First-principles data

amorphous HfO2 on single-layer WSe2, O atom (bonded to 3 Hf at 2.09 to 2.19 Å; 3.1 Å from the defect's centre; 4.6 Å into the amorphous HfO2 from the interface) at an O vacancy (charge +2; 6.4 Å into the amorphous HfO2 from the interface) in a stack by r²SCAN ΔSCF on HSE06+D3(BJ) geometries (remark: atoms' shifts narrowly missed their lab check; one small model of the interface; includes a wider rearrangement of the stack; an unsure alignment; atoms move off their sites; the defect has rebonded away from its first site) => core-level O 1s binding-energy shift (relative to the same atom without the defect) 0.74 eV
amorphous Ga2O3 (a-Ga2O3), O atom (bonded to 3 Ga; 2.85 Å from the defect) at interstitial H (charge -1; as a hydroxyl; nearest metals Ga at 2.4 Å, Ga at 2.5 Å, Ga at 2.7 Å, Ga at 3.3 Å and Ga at 3.3 Å) by r²SCAN (remark: not checked against measurements; a learned potential made the glass; metals trap two of the electrons; includes a lasting rearrangement of the glass; without the cell's charged background, about 0.2 eV higher per unit of positive charge; with the core hole its sign may differ) => initial-state O 1s binding-energy shift (relative to its element's mean in the defect-free film) 0.21 eV, initial-state O 1s binding-energy shift (relative to the same atom without the defect) -0.44 eV
clean Rh(111) single-crystal surface, ordered monolayer of the carboxylic acid C9H18O2 (R-COOH → RCOO* + ½ H2, R = octyl), 4.02 molecules/nm², 1 per cell by rev-vdW-DF2 (remark: this kind of calculation missed its lab check; such tilts were far too large) => tilt of the tails from the surface normal 46 degrees
amorphous Ga-Zn oxide (Ga:Zn = 1:5), H atom (neighbours Zn at 1.62 Å (which has 3 O), Zn at 1.66 Å (3 O); nearest O at 2.44 and 2.91 Å) at an O vacancy holding one H (charge -1; as H on metal; the missing O was bonded to 5 Zn; nearest metals Zn at 2.0 Å, Zn at 2.0 Å, Zn at 2.2 Å, Zn at 2.4 Å and Zn at 2.5 Å) by HSE06 on r²SCAN geometries (remark: such values missed their lab check, which had only other elements; a learned potential made the glass; it may ionize in a larger cell; metals trap two of the electrons, and in HSE06 such forms are almost never as stable as charge +1) => quadrupole coupling C_Q of ²H 0.079 MHz, field-gradient asymmetry η 0.36
one Cd atom on a free-standing 1H-MoSe2 monolayer with a top-bottom Se vacancy pair at the closest possible separation by HSE06+rVV10 on r²SCAN+rVV10 geometries (remark: the same calculation in r2SCAN+rVV10 missed its lab check) => binding energy (at its deepest site, against the free atom, positive if bound) 0.67 eV, energy relative to the free atom (at the transition state for passing through) 0.68 eV, energy relative to an adatom on the pristine sheet (at its deepest site) -0.41 eV, energy relative to an adatom on the pristine sheet (at the transition state for passing through) 0.94 eV
CaTiO3 (perovskite, 8 f.u.) with Sc-for-Ti substitution (×1) and interstitial H (×1), lowest-energy config. found, stress σ = 0, s.g. P1 by r²SCAN+rVV10 (remark: not checked against measurements) => largest displacement of O from its ideal site 0.70 Å, mean bond length of H 0.990 Å, shortest bond of H 0.990 Å, effective coordination number of H 1
amorphous phase of In-Ga-Zn-O with 1:1:4 cation stoichiometry, O atom (bonded to 1 Ga and 2 Zn; 3.73 Å from the defect) at interstitial H (charge +1; as a hydroxyl; nearest metals Zn at 2.4 Å, Ga at 2.4 Å, Zn at 2.6 Å, In at 2.7 Å and Ga at 3.3 Å) by HSE06 on r²SCAN geometries (remark: such values missed their lab check; a learned potential made the glass; includes a lasting rearrangement of the glass) => quadrupole coupling C_Q of ¹⁷O 4.60 MHz
the third intermediate in the aqueous cleavage of the Si-N bond of SiF3-N(SiH3)2 (a cluster model of silicon nitride) by HF, 6 further explicit waters, etchant at 1 mol/L, associative path; at this point: adduct by ωB97M-V/SMD//B3LYP-D4 => Si-N Wiberg bond order (bond to the leaving group) 0.42, intrinsic atomic orbital charge on the central Si 1.96 e, intrinsic atomic orbital charge on the leaving N -1.09 e, Si-O Wiberg bond order (new bond) 0.45
the reaction CH3CH2OH* → CH3CH2O* + H* on Mo(110) precovered with 4.5 N(CH3)2 per nm², 1.12 nm² cell by RPBE//rev-vdW-DF2 (remark: the layer rearranges into a higher form than its reference, and a lower one may exist; the reactant is unbound in this method, so this means little) => activation barrier from the adsorbed reactant 0.65 eV
acetylacetone (enol) adsorbed on bare tetragonal SrTiO3(001), SrO-ended, coverage 0.83 per nm², reacted: split into C5H7O2 (on Sr) and H (on O), 1 O-H bond opened by rev-vdW-DF2//r²SCAN+rVV10 (remark: the real surface's reconstruction is left out; other products may be lower) => reactive adsorption energy from the gas (negative if exothermic) -2.22 eV
aluminum nitride, complex formed by a native nitrogen interstitial and an yttrium atom occupying an aluminum lattice site, charge -3, atom: N with 5 Al at 2.00 to 2.02 Å, 1 Y at 2.13 Å and 3 N at 2.28 to 2.39 Å, part of the defect by PBEsol ΔSCF on r²SCAN geometries (remark: such values missed their lab check) => core-level N 1s binding-energy shift (relative to the perfect crystal) -3.28 eV
the reaction Si2H6* → SiH3SiH2* + H* on Ru/Si-terminated CsCl-type RuSi(110) precovered with 3.1 PF3 per nm², 0.97 nm² cell by harmonic transition-state theory on RPBE//rev-vdW-DF2 (remark: an adsorbate has partly split) => log10 of the backward rate constant in s⁻¹ (300 °C, per site at unit coverages) 5.1